Task: estimate the optB88-vdW//rev-vdW-DF2 result for the reaction BH3* → BH2* + H* on Mo(110) precovered with 10.7 O per nm² (1.12 nm² cell) (remark: not checked against measurements; the layer rearranges into a higher form than its reference, and a lower one may exist; the layer rearranges into a lower form than its reference; the layer has a lower arrangement that the search missed).
Answer: ΔEr (each adsorbed species calculated separately) -0.27 eV

Q: What does HSE06 hybrid DFT give for a substitutional Na impurity at the Te site (NaTe) in paratellurite (tellurium dioxide) (remark: the host's gap may be too narrow)?
A: The (+1/−1) CTL above the VBM is 1.21 eV, the (+1/−1) CTL below the CBM is 3.00 eV, the (−1/−3) CTL above the VBM is 1.43 eV and the (−1/−3) CTL below the CBM is 2.77 eV.